DFT results

Formula; Case; Method; Remark; Number of broken back bonds in the cell
Si0.5Ge0.5(100)-(2×1), with one Cl on each dimer atom, after adsorbing 6.5 O per nm²; 1.23 nm² cell; r2SCAN+rVV10; "a rebuilt layer, which a real surface needn't reach; one random arrangement of the alloy"; 21
surface obtained by adsorbing 10.0 HCl per nm² on bare a-HfO2; 1.20 nm² cell; r2SCAN+rVV10; "a rebuilt layer, which a real surface needn't reach; one patch of a glass that a learned potential made"; 14
diamond(100)-(2×1), with one H on each dimer atom, after replacing 7.9 H per nm² by Cl; 1.01 nm² cell; r2SCAN+rVV10; -; 0
initially bare CoSi2(111), ending in a Si-Co-Si trilayer, after adsorbing 8.2 N per nm²; 1.10 nm² cell; r2SCAN+rVV10; a rebuilt layer, which a real surface needn't reach; 33
H-terminated Ge(110) (one H per top Ge atom) with 0.7 HF per nm² adsorbed; 1.36 nm² cell; r2SCAN+rVV10; a rebuilt layer, which a real surface needn't reach; 1
O-adsorbed ZrN(100) (θ = 14.3 O/nm², initially adsorbate-free surface); 0.84 nm² cell; r2SCAN+rVV10; "a rebuilt layer, which a real surface needn't reach; the slab may be too thin"; 39
a rearranged form of amorphous SiO2 with free OH, after adsorbing 1.4 HCl per nm²; 1.45 nm² cell; r2SCAN+rVV10; "a rebuilt layer, which a real surface needn't reach; one patch of a glass that a learned potential made"; 6
GaN(0001) at θ(F) = 0.75 ML with respect to top-layer Ga, with 7.6 × 10¹⁴ HF cm⁻² adsorbed; 1.05 nm² cell; r2SCAN+rVV10; "a rebuilt layer, which a real surface needn't reach; the polar slab has an unscreened field"; 10